Task: estimate the r2SCAN meta-GGA result for KInP2S7 [C2, No. 5] (at 2 GPa) (remark: doubtful).
Answer: hole mass (harmonic mean over directions) 1.261 m_e

Task: estimate the TASK result for ZnAlGaSe2Te2 [C2, No. 5] (remark: doubtful).
Answer: hole mass (harmonic mean over directions) 0.319 m_e

Task: estimate the mTASK result for layered lithium niobite (+3% uniaxial strain along [1-100]).
Answer: hole mass (harmonic mean over directions) 0.626 m_e

Q: What does rev-vdW-DF2 give for SnGeSTe [Pm, No. 6] (-1.5% uniaxial strain along [010]) (remark: doubtful: the gap is so narrow that the bands may be inverted)?
A: The hole mass (harmonic mean over directions) is 0.256 m_e.

Q: What does BLYP give for Cs2TiCl2Br4 [I4/mmm] (remark: doubtful)?
A: The hole mass (harmonic mean over directions) is 1.234 m_e.

Task: estimate the HSE06 hybrid DFT result for Ca3Sc4O9 [R3] (remark: doubtful).
Answer: hole mass (harmonic mean over directions) 1.252 m_e

Q: What does WC give for MgZnSiO4 [Cm]?
A: The hole mass (harmonic mean over directions) is 1.789 m_e.

Task: estimate the r2SCAN meta-GGA result for GeSe2 [I-42d].
Answer: hole mass (harmonic mean over directions) 0.504 m_e

Q: What does vdW-DF-cx give for KTlI2 [R-3m, No. 166] (at 4 GPa)?
A: The hole mass (harmonic mean over directions) is 0.608 m_e.

Q: What does WC give for lanthanum gallate (LaGaO3) [Pm-3m, No. 221] (remark: doubtful)?
A: The hole mass (harmonic mean over directions) is 0.920 m_e.

Q: What does AK13 give for BeZnSiGeAs4 [P1]?
A: The hole mass (harmonic mean over directions) is 0.284 m_e.

Q: What does AM05 give for Ba4GeBr10 [I4/m, No. 87] (remark: doubtful)?
A: The hole mass (harmonic mean over directions) is 0.909 m_e.